Calculated properties

1. GaN(0001) under −3.0% lateral strain with an adlayer of hydrogen outside the reaction site, reaction NH3(g) + CH3* → NH2* + CH4(g) (exchange with a surface group; the molecule's H atom bonds to the surface group's C atom, and the rest of the molecule stays on the surface) at a surface Ga atom, H on three top atoms in four, a neighbouring Ga bears H, 0.99 nm² cell: RPBE//r²SCAN+rVV10 (remark: not checked against measurements; includes a rearrangement after desorption) desorption energy of the gas-phase product -0.74 eV
2. otherwise uncovered (110) surface of InAs, reaction Ga(C2H5)2* → GaC2H5* + H* + C2H4(g) (β-hydride elimination; the group's β H atom goes to a surface In atom that is bonded to its site) at two bonded surface atoms (In-H and As-Ga(C2H5)2), 1.57 nm² cell: transition-state theory on ωB97M-V//r²SCAN+rVV10 (remark: not checked against measurements) log10 of the rate constant in s⁻¹ at 400 °C -1.4, log10 of the rate constant in s⁻¹ at 550 °C 1.2, log10 of the rate constant in s⁻¹ at 700 °C 3.0